{"compound": "MnP-type zirconium monotelluride", "method": "r2SCAN+rVV10", "E_form [eV atom⁻¹]": -1.0}
{"compound": "CsMn(SCN)3", "space_group": "No. 14", "method": "HSE", "calculated band gap [eV]": 4.2}
{"compound": "LaMg4Al2", "space_group": "No. 136", "method": "r²SCAN", "net magnetic moment μ [μ_B/atom]": 0.0}
{"compound": "TiSnO4", "space_group": "P-421m", "method": "HSE", "net magnetic moment μ [μ_B/atom]": 0.0}
{"compound": "ordered Cd0.5Zn0.5SiAs2", "space_group": "No. 82", "system": "copper-for-zinc substitution (Cu_Zn)", "method": "r2SCAN, against HSE06's band edges", "EA − EV [eV]": 0.40, "deepest defect level measured from the nearest band edge [eV]": 0.40}
{"compound": "Fe2WO6", "space_group": "Pbcn", "system": "(010) surface, on: anion, u: Fe 1.5", "method": "r2SCAN+U with 1.5 eV on Fe", "anion-site hydrogen adsorption energy ΔE_ads [eV]": -0.82}
{"compound": "BaSr2Ca2F10", "space_group": "R-3m", "method": "r²SCAN", "modulus of rigidity (G) [GPa]": 32, "tensile modulus [GPa]": 85}
{"compound": "V2SiO5", "space_group": "P-1", "method": "r²SCAN", "modulus of rigidity (G) [GPa]": 85, "tensile modulus [GPa]": 217}
{"compound": "Cs2SiS3", "space_group": "No. 12", "method": "r2SCAN, without spin-orbit coupling, over all directions", "average electron effective mass [m_e]": 1.48}
{"compound": "lithium iridate", "space_group": "No. 15", "system": "nonmagnetic calculation", "method": "r²SCAN", "cell volume per atom [Å³/atom]": 9}
{"compound": "Ag16BiAl15Se8S24", "space_group": "P1", "method": "HSE", "cell volume per atom [Å³/atom]": 23}
{"compound": "cubic indium phosphide", "space_group": "No. 216", "method": "the study of doping limits (r2SCAN+rVV10, against HSE06's band edges)", "n-type pinning energy below the CBM [eV]": -0.85, "p-type dopability limit above the valence band edge [eV]": -0.44}
{"compound": "SrAl2Sb2O7", "space_group": "No. 148", "method": "r2SCAN+rVV10", "cell volume per atom [Å³/atom]": 16}
{"compound": "Rh", "space_group": "Fm-3m", "method": "r2SCAN+rVV10", "net magnetic moment μ [μ_B/atom]": 0.0}
{"compound": "AgSi2P3(13-3) surface", "space_group": "No. 9", "method": "r2SCAN+rVV10", "semilocal electron affinity χ = E_vac − EC [eV]": 4.81, "ionization energy (IE) calculated with a semilocal XC functional [eV]": 5.23}
{"compound": "Mn2Au5", "space_group": "No. 12", "method": "r²SCAN", "maximum on-site magnetic moment [μ_B]": 4.28, "saturation magnetization [T]": 0.00, "absolute spin polarisation at the Fermi level [%]": 0.00, "ferromagnetic stabilization energy relative to the lowest competing magnetic order [meV per magnetic atom]": -21}